compound; space group; theory; remark; net magnetic moment μ [μ_B/atom]
TbRhH3; Cmcm; r2SCAN; 4f moments left out; 0.0
tetragonal SrPd4Si2; P42/mnm; r2SCAN; -; 0.0
tetragonal CeZrIn6; P4/mmm; PBEsol; the magnetic order is undecided; 0.1
trigonal Li2BaMnV2O8; P-3; r²SCAN+U; the magnetic order is undecided; 0.0
orthorhombic K2ZnO2; Ibam; r²SCAN+rVV10; -; 0.0
tetragonal La4Ni2Ru; I-42d; r²SCAN+rVV10; -; 0.0
SrCuScTe3; Cmcm; HSE06+D3; -; 0.0
hexagonal ZrTi2; P6/mmm; r2SCAN; -; 0.0
orthorhombic Dy3Ni4Sn4; Immm; r2SCAN; 4f moments left out; 0.0
CdTiTeO6; P312; HSE06; -; 0.0
spinel magnesium gallate; -; HSE06; -; 0.0
Li2ZrF6; P-31m; r2SCAN; -; 0.0
tetragonal Sr2CaWO6; -; HSE06; -; 0.0
orthorhombic NbPdB; Pnma; r2SCAN; -; 0.0
tetragonal Ca2Pt7ZnP3; I-4m2; r2SCAN; -; 0.0
TiTa6W5; Immm; r2SCAN; -; 0.0